Computed values

Compound & Symmetry & System & Functional & Remark & Result \\
\hline
nickel monoaluminide & #221 & freestanding 1.07-nm-thick (111)-oriented thin film, 13 atomic layers, both faces Al-terminated, with 7.1 O atoms/nm² adsorbed in an ordered layer on the top face, 300 K, current along [1-21] & RPBE on rescaled r2SCAN geometries & not checked against measurements & ballistic conductance per width G/W at -0.2 eV relative to the Fermi level 6.54 G₀/nm; ballistic conductance per width G/W at -0.1 eV relative to the Fermi level 7.22 G₀/nm; ballistic conductance per width G/W at +0.1 eV relative to the Fermi level 6.46 G₀/nm; ballistic conductance per width G/W at +0.2 eV relative to the Fermi level 6.80 G₀/nm \\
Rh & Fm-3m & free-standing 3.08 nm thick (111) film, 14 atomic layers, 300 K, current along [1-21] & r2SCAN & not checked against measurements; magnetic here, unlike the bulk, perhaps spuriously; functionals differ widely on its moments & ballistic conductance per width G/W at -0.2 eV relative to the Fermi level 74.2 G₀/nm; ballistic conductance per width G/W at -0.1 eV relative to the Fermi level 72.3 G₀/nm; ballistic conductance per width G/W at +0.1 eV relative to the Fermi level 71.8 G₀/nm; ballistic conductance per width G/W at +0.2 eV relative to the Fermi level 71.5 G₀/nm \\
copper & #225 & freestanding 1.07-nm-thick (100)-oriented thin film, 6 atomic layers, with 7.8 F atoms/nm² adsorbed in an ordered layer on the top face, 300 K, current along [001] & r2SCAN & not checked against measurements & ballistic conductance per width G/W at -0.2 eV relative to the Fermi level 9.70 G₀/nm; ballistic conductance per width G/W at -0.1 eV relative to the Fermi level 8.47 G₀/nm; ballistic conductance per width G/W at +0.1 eV relative to the Fermi level 8.98 G₀/nm; ballistic conductance per width G/W at +0.2 eV relative to the Fermi level 11.3 G₀/nm \\
MoP & P-6m2 & free-standing 1.11 nm thick (0001) film, 7 atomic layers, both faces Mo-terminated, with 5.5 O atoms/nm² adsorbed in an ordered layer on the top face, 300 K, current along [11-20] & PBEsol on rescaled r2SCAN geometries & not checked against measurements & G_ball/W 7.67 G₀/nm; ballistic conductance per unit cross-sectional area 0.538 ×10¹⁵ S/m²; per-area ballistic conductance ratio (G/A)/(G/A)_bulk 0.856; (σ/τ)/(σ/τ)_bulk at equal constant τ 0.373; ballistic conductance ratio G/G_clean (same crystallographic direction) 0.789 \\
iridium & #225 & freestanding 1.09-nm-thick (110)-oriented thin film, 8 atomic layers, with 9.5 N atoms/nm² adsorbed in an ordered layer on the top face, 300 K, current along [1-10] & PBEsol + non-self-consistent spin-orbit coupling on rescaled r2SCAN geometries & not checked against measurements & G_ball/W 18.6 G₀/nm; ballistic conductance per unit cross-sectional area 1.33 ×10¹⁵ S/m²; per-area ballistic conductance ratio (G/A)/(G/A)_bulk 0.684; (σ/τ)/(σ/τ)_bulk at equal constant τ 0.437 \\
Mo & Im-3m & free-standing 0.22 nm thick (110) film, 1 atomic layer, 300 K, current along [1-1-1] & PBEsol on rescaled r2SCAN geometries & not checked against measurements; the relaxation wasn't fully converged; functionals differ widely on its moments & G_ball/W 10.8 G₀/nm; ballistic conductance per unit cross-sectional area 3.78 ×10¹⁵ S/m²; per-area ballistic conductance ratio (G/A)/(G/A)_bulk 2.93; (σ/τ)/(σ/τ)_bulk at equal constant τ 2.39 \\
RuAl & Pm-3m & free-standing 0.42 nm thick (110) film, 2 atomic layers, 300 K, current along [1-10] & r2SCAN & not checked against measurements & ballistic conductance per width G/W at -0.2 eV relative to the Fermi level 5.71 G₀/nm; ballistic conductance per width G/W at -0.1 eV relative to the Fermi level 6.27 G₀/nm; ballistic conductance per width G/W at +0.1 eV relative to the Fermi level 4.93 G₀/nm; ballistic conductance per width G/W at +0.2 eV relative to the Fermi level 4.46 G₀/nm \\
cobalt disilicide & #225 & freestanding 3.99-nm-thick (111)-oriented thin film, 39 atomic layers, both faces Si-terminated and cut 0.77 Å above the next Co layer, 300 K, current along [1-21] & RPBE on rescaled r2SCAN geometries & not checked against measurements & ballistic conductance per width G/W at -0.2 eV relative to the Fermi level 41.3 G₀/nm; ballistic conductance per width G/W at -0.1 eV relative to the Fermi level 39.2 G₀/nm; ballistic conductance per width G/W at +0.1 eV relative to the Fermi level 36.3 G₀/nm; ballistic conductance per width G/W at +0.2 eV relative to the Fermi level 33.7 G₀/nm \\
Ru & P63/mmc & free-standing 1.22 nm thick (11-20) film, 9 atomic layers, 300 K, current along [0001] & r2SCAN & not checked against measurements; magnetic here, unlike the bulk, perhaps spuriously; functionals differ widely on its moments & G_ball/W 17.3 G₀/nm; ballistic conductance per unit cross-sectional area 1.10 ×10¹⁵ S/m²; per-area ballistic conductance ratio (G/A)/(G/A)_bulk 0.655; (σ/τ)/(σ/τ)_bulk at equal constant τ 0.367; relative contribution of the majority spin channel to the total ballistic conductance 52 % \\
scandium trialuminide & #221 & freestanding 0.71-nm-thick (111)-oriented thin film, 3 atomic layers, 300 K, current along [10-1] & RPBE on rescaled r2SCAN geometries & not checked against measurements & G_ball/W 3.24 G₀/nm; ballistic conductance per unit cross-sectional area 0.350 ×10¹⁵ S/m²; per-area ballistic conductance ratio (G/A)/(G/A)_bulk 0.623; (σ/τ)/(σ/τ)_bulk at equal constant τ 0.293 \\
NiSi & Pnma & free-standing 1.84 nm thick (010) film, 11 atomic layers, with 3.5 N atoms/nm² adsorbed in an ordered layer on the top face, 300 K, current along [100] & r2SCAN & not checked against measurements & G_ball/W 11.5 G₀/nm; ballistic conductance per unit cross-sectional area 0.484 ×10¹⁵ S/m²; per-area ballistic conductance ratio (G/A)/(G/A)_bulk 0.748; (σ/τ)/(σ/τ)_bulk at equal constant τ 0.544; ballistic conductance ratio G/G_clean (same crystallographic direction) 0.793 \\